Calculated properties

DFT-HSE06 predicts that the V_Sc^{0} defect (6-fold site) in CaMgSc4O8 (space group R3m) (28-atom cell, μi = μi(pure element)) (remark: doubtful) has an energy of formation of 13.3 eV.
DFT-r2SCAN predicts that C substituting for B (site 1 of 3) in NbVMo2B4 (space group Amm2) (1 in 12) has a cell parameter a of 6.137 Å, a cell parameter along the b axis of 3.167 Å, a length of lattice vector c of 8.395 Å, an average distance from the dopant site to its 2 nearest neighbors of 1.895 Å and a relative variation of the volume per atom of -0.623 %.
DFT-HSE06 gives S substituting for N (site 1 of 4) in HfZr7N8 (space group P-6m2) (12.5% S) a density of electronic states g(E) within roughly 0.4 eV on either side of the Fermi level of 0.238 states/eV per atom.
mBEEF gives the (010) facet of Ag2HgGeS3Te (space group Cm) (4.0 Å thin film) an E_vac − E_VBM of 6.1 eV.
DFT-HSE06 predicts that the (11-20) facet of ordered Ga0.25Al0.75P0.75As0.25 (space group P3m1) (3.9 Å thin film) has a theoretical band-gap energy of 2.8 eV.
SCAN gives the V_N^{0} defect (next to 3 Nb and 3 Ti) in TiNbWN3 (space group P3m1) (24-atom supercell) a density of electronic states g(E) within roughly 0.4 eV on either side of the Fermi level of 0.366 states/eV per atom.
DFT-HSE06 predicts that the (110) surface of MgBeSe2 (space group I-42d) (6.0 Å film) has an E_vac − E_VBM of 6.5 eV.
optB88-vdW gives Zr3Zn3N (space group Fd-3m) a density of electronic states g(E) within roughly 0.4 eV on either side of the Fermi level of 0.670 states/eV per atom.
PET-MAD-S 1.6 (machine-learned potential) gives the (10-11) facet of Sc4Ir2Pt (space group R-3m) (3.8 Å thin film) a surface energy γ of 1.6 J/m2.
rSCAN predicts that the (001) surface of AlP (space group P42/mnm) (7.8 Å film) has an E_vac − E_CBM of 3.7 eV.
DFT-r2SCAN predicts that the Te_Nb defect in ferroelectric LiNbO3 (space group R3c) (with 12.5% tellurium) (remark: doubtful) has a total spin magnetic moment of the cell of 0.408 μB and a highest spin magnetic moment among all atomic sites of 0.063 μB.
DFT-PBEsol predicts that Co5Ga6 (space group C2/m) has a density of electronic states g(E) within roughly 0.4 eV on either side of the Fermi level of 0.526 states/eV per atom.
HISS gives the V_O^{0} defect (next to 1 Nb and 1 Sc) in Ba3ScNb2O9 (space group P-3m1) (30-atom supercell) a density of electronic states g(E) within roughly 0.4 eV on either side of the Fermi level of 0.215 states/eV per atom.
SevenNet-0+D3(BJ) (machine-learned potential) predicts that the V_K^{0} defect in ordered Cs0.5K0.5O (space group C2/c) (32-atom cell, μi = μi(pure element)) (remark: doubtful: the cell's symmetry or starting geometry may have kept it from a lower structure) has an energy of formation of 1.5 eV.
DFT-r2SCAN predicts that W2V4O11N (space group Cm) has a density of electronic states g(E) within roughly 0.4 eV on either side of the Fermi level of 0.340 states/eV per atom, a spin polarization near the Fermi level of 99.58 % and a highest spin magnetic moment among all atomic sites of 1.499 μB.
DFT-PBEsol predicts that the (100) facet of CoNi4 (space group C2/m) (10.6 Å thin film) has a theoretical band-gap energy of 0.0 eV.
r2SCAN+SOC gives the (100) facet of CaRuRhC2 (space group I-4m2) (14.8 Å thin film) a surface energy γ of 1.4 J/m2.
MACE-MPA-0 (machine-learned potential) gives SrSnZnSb2 (space group Cmc21) an atomic volume of 30 A^3/atom.
rMS-RPBEl predicts that the Nb_Ru^{0} defect in ZrNbRu2 (space group P4/mmm) (32-atom supercell) has a density of electronic states g(E) within roughly 0.4 eV on either side of the Fermi level of 0.769 states/eV per atom.
rVV10 predicts that a two-dimensional structure of ordered MoS1.5Te0.5 (space group P2/m) (N = 3 layers) has an energy of cleavage of 0.5 J/m2.
DFT-HSE06 gives the S_Br defect in Pb2As3O6Br (space group P21/m) (1 of 4 replaced) a substitution energy E_sub of 2.6 eV.
r2SCAN+SOC predicts that a neutral Au vacancy (site 1 of 2) in Zr3Ti3Au2 (space group Pmm2) (32-atom cell, from the pure elements) (remark: doubtful: it includes the strain energy of another functional's geometry) has an energy of formation of 4.5 eV.
DFT-PBEsol gives the (100) facet of ordered In0.8Al0.2N (space group I-4m2) (3.4 Å thin film) (remark: doubtful: the cells may differ in a second way, such as a distortion that only some of them made, so their differences needn't come from the stated change) a surface energy γ of 1.0 J/m2.
DFT-HSE06 gives a neutral Pd-on-Cu antisite in Pd5Au2Cu (space group Pbam) (32-atom cell) a density of electronic states g(E) within roughly 0.4 eV on either side of the Fermi level of 0.622 states/eV per atom.